Calculated properties

Calculations on RuAuSn4 [No. 123] with r2SCAN meta-GGA yield a resistivity times mean free path, ρλ (along c) of 21.88 10⁻¹⁶ Ω m².
With GGA-PBEsol, we obtain for SrRu2P2 [No. 139] a resistivity times mean free path, ρλ (along c) of 19.64 10⁻¹⁶ Ω m².
With GGA-PBEsol, we obtain for Li2Si [R-3m] a resistivity times mean free path, ρλ (along c) of 57.78 10⁻¹⁶ Ω m².
Calculations on Zr3AuZn2 [No. 99] with r2SCAN meta-GGA yield a resistivity times mean free path, ρλ (along c) of 106.6 10⁻¹⁶ Ω m².
Calculations on Sc3S2 [No. 166] ([0001] axis strained uniaxially by +1.2%) with r2SCAN meta-GGA yield a resistivity times mean free path, ρλ (along c) of 18.91 10⁻¹⁶ Ω m², an energy relative to the unstrained cell of 1.104 meV/atom and a uniaxial stress, positive in tension of 1.477 GPa.
Calculations on SrPtSi3 [No. 107] with r2SCAN meta-GGA yield a resistivity times mean free path, ρλ (along c) of 19.86 10⁻¹⁶ Ω m².
Calculations on phi-AgIn2 with r2SCAN meta-GGA yield a resistivity times mean free path, ρλ (along c) of 10.49 10⁻¹⁶ Ω m².
With GGA-PBEsol, we obtain for Ta2B [No. 160] (in the Zr2B lattice) a resistivity times mean free path, ρλ (along c) of 30.57 10⁻¹⁶ Ω m².
With r2SCAN meta-GGA, we obtain for TaB2 [No. 141] a resistivity times mean free path, ρλ (along c) of 6.684 10⁻¹⁶ Ω m².
Calculations on ScHfPtZn [No. 99] with GGA-PBEsol yield a resistivity times mean free path, ρλ (along c) of 21.81 10⁻¹⁶ Ω m², a Poisson's ratio (Hill average) of 0.316, a longitudinal speed of sound in a polycrystal of 4.136 km/s, a transverse speed of sound in a polycrystal of 2.144 km/s and an elastic Debye temperature of 274.9 K.
Calculations on PtPd2In3 [No. 123] with r2SCAN meta-GGA yield a resistivity times mean free path, ρλ (along c) of 11.46 10⁻¹⁶ Ω m².
Calculations on Hf4CoP [No. 97] with r2SCAN meta-GGA yield a resistivity times mean free path, ρλ (along c) of 16.72 10⁻¹⁶ Ω m².